DD-r2SCAN predicts that a nearest-neighbor Ca(Hf)–Cu(i) pair in monoclinic HfO2 (most stable geometry for each charge state) (remark: not checked against measurements) has a relaxation volume (charge -1, Fermi level at the valence band top) of 14.4 Å³, a relaxation volume (charge -1, Fermi level at the conduction band bottom) of 13.2 Å³, a slope of the formation energy with tensile biaxial strain in the (001) plane (charge -1, Fermi level at the valence band top) of -263 meV/% and a slope of the formation energy with tensile strain under uniaxial stress along [100] (charge -1, Fermi level at the valence band top) of -128 meV/%.